gaseous TeBr(NH2)⁺ (doublet, cation of: amidobromotellurium) was studied in ωB97X-D3(BJ), where its r(Te-Br) equals 2.390 Å, its r(Te-N) equals 1.926 Å and its Br-Te-N bond angle equals 97 °. Within PBE0-D3(BJ), gaseous TeBr2 is found to have a r(Te-Br) between the central atom and the ligand of 2.474 Å, a q_IAO of the central Te of 0.43 e and a q_Bader(Te), central atom of 0.67 e. Within ωB97X-D3(BJ), gaseous TeBr2⁻ (doublet, anion of: tellurium dibromide) is found to have a Te–Br distance (center to ligand) of 2.698 Å and a bond angle ∠(Br–Te–Br) of 164 °.